the gas-phase silylation Rh(hfac)(CO)2 + SiH4 → Rh(SiH3)(CO)2 + Hhfac, Hhfac: hexafluoroacetylacetone (enol), hfac: hexafluoroacetylacetonate by ωB97M-V//ωB97X-D3(BJ) (remark: not checked against measurements) → enthalpy change of the reaction at 298 K 112.8 kJ mol⁻¹, reaction free energy ΔG at 100 °C and 1 bar 88.6 kJ mol⁻¹, reaction free energy ΔG at 200 °C and 1 bar 81.9 kJ mol⁻¹, reaction free energy ΔG at 300 °C and 1 bar 75.1 kJ mol⁻¹, reaction free energy ΔG at 400 °C and 1 bar 68.4 kJ mol⁻¹
monoclinic HfO2 (P21/c), Ba on Hf's site, in its lowest form at each charge by HSE06 (remark: not checked against measurements) → lowest eigenvalue of the elastic dipole tensor in charge state -2, with the Fermi level at the VBM (positive for lattice expansion) 17.9 eV, intermediate principal value of the force dipole tensor (elastic dipole, positive for dilation of the crystal) in the -2 charge state, EF at the valence band top 27.5 eV, largest principal value of the elastic dipole tensor in charge state -2 with the Fermi level at the VBM (positive for lattice expansion) 38.0 eV